When the aqueous equilibrium [VO(OH)(H2O)4]⁺ ⇌ [VO(OH)2(H2O)2] + H2O + H⁺ is calculated with ωB97M-V/C-PCM//B3LYP-D4 with no outer waters and a literature proton hydration energy (remark: the same calculation in ωB97M-V/SMD missed its lab check), the −log Ka at 25 °C is -0.6. We ran transition-state theory on r2SCAN+rVV10 on a single Cu adatom on monolayer h-BN (remark: this method missed its lab check on barriers; only a scale, as the barrier is under 3 kT) and found that its single-path hopping rate in the most favourable direction at 400 °C is 1.6e+11 s⁻¹. When gaseous Si(CH2Ph)(OMe)3 (name: (benzyl)trimethoxysilane) is calculated with B2GP-PLYP-D3(BJ)//ωB97X-D3(BJ) (remark: not checked against measurements), the ionisation energy (vertical) is 8.58 eV and the adiabatic IP is 8.02 eV. We ran rev-vdW-DF2 on an ordered monolayer of the aminosilane C12H29NSi (O-H* + R-SiMe2(NMe2) → O-SiMe2R* + HNMe2, R = octyl) on α-cristobalite SiO2(101) surface with 4.9 single silanol groups per nm² (grafting density 2.45 molecules/nm², 2 per simulation cell) (remark: not checked against measurements) and found that its reaction energy per molecule relative to the uncoated surface and gas-phase molecules (negative = favorable) is -1.31 eV and its reaction energy per unit area relative to the uncoated surface and gas-phase molecules (negative = favorable) is -3.2 eV/nm². When the gas-phase reaction VO(OiPr)3 → VO(OiPr)2 + OiPr is calculated with a collision-limit estimate on ωB97M-V//PBE0-D3(BJ) (remark: not checked against measurements; unsure, as CCSD(T) disagrees), the log₁₀ of the upper-bound high-pressure-limit rate coefficient in s⁻¹ at 200 °C is -15.6, the log₁₀ of the upper-bound high-pressure-limit rate coefficient in s⁻¹ at 300 °C is -9.0 and the log₁₀ of the upper-bound high-pressure-limit rate coefficient in s⁻¹ at 400 °C is -4.4. We ran r2SCAN+rVV10 on a free-standing (101) film of 7 cation layers cut from non-polar orthorhombic (Pbcn) HfO2 (indexed on a 4.9 × 5.7 × 5.2 Å cell, bare) (remark: this method missed its lab check) and found that its relative change in interlayer spacing from the bulk value for cation layers 1 and 2 (layer 1 at the face with the higher vacuum level) is -31.8 %, its relative change in interlayer spacing from the bulk value for cation layers 2 and 3 (layer 1 at the face with the higher vacuum level) is 16.0 %, its relative change in interlayer spacing from the bulk value for cation layers 3 and 4 (layer 1 at the face with the higher vacuum level) is -3.7 %, its relative change in interlayer spacing from the bulk value for cation layers 4 and 5 (layer 1 at the face with the higher vacuum level) is -1.4 %, its relative change in interlayer spacing from the bulk value for cation layers 5 and 6 (layer 1 at the face with the higher vacuum level) is 11.0 % and its relative change in interlayer spacing from the bulk value for cation layers 6 and 7 (layer 1 at the face with the higher vacuum level) is -20.9 %. We ran rev-vdW-DF2 on Ag_4 on clean Si(100)-p(2×2) with buckled dimers (lowest-lying isomer found, unreacted with the support) (remark: the same calculation in r2SCAN+rVV10 missed its lab check) and found that its ΔE per atom relative to bulk metal is 0.18 eV, its Eb = (E_slab + n E_atom − E_cluster/slab)/n is 2.59 eV and its E_2 + E_2 − EN (adsorbed clusters, N the total number of atoms) is 0.44 eV. When silicon in place of carbon close to where SiO2 meets the polar surfaces of the 4H polytype of SiC (depth 0.4 Å in 4H-SiC from interface 2, C-face (000-1) 4H-SiC/SiO2, 4-fold Si-coordinated site) is calculated with HSE06 (remark: one site in one model; shallow levels aren't counted), the favored charge state with the Fermi energy at the 4H-SiC VBM is 1 e and the defect charge state with the Fermi level at the conduction band edge of 4H-SiC is 0.00 e.